NH2/NH3-terminated GaN(0001) (3:1, one ligand on every top Ga) after HCl adsorption at 7.6 nm⁻², 1.05 nm² cell
functional: HSE06//r²SCAN+rVV10
remark: a rebuilt layer, which a real surface needn't reach; the polar slab has an unscreened field
HOMO level of the slab's upper half relative to vacuum: -6.01 eV
E_CBM − E_vac for the slab's top half: -2.06 eV